Computed values

When PtPd [I41/amd, #141] is calculated with PBEsol, the density of states N(E) averaged over approximately EF ± 0.2 eV is 1.932 states/eV per atom, the Fermi-surface average of vF is 2.891 10⁵ m/s, the Drude ħω_p (rms average over x, y and z) is 6.554 eV, the in-plane Drude plasma frequency is 6.901 eV, the unscreened plasma frequency along c is 5.798 eV and the ρ0λ averaged over transport directions is 4.468 10⁻¹⁶ Ω m².
When Ga3AlN3P [P3m1] is calculated with MN15-L, the density of states N(E) averaged over approximately EF ± 0.2 eV is 0.040 states/eV per atom.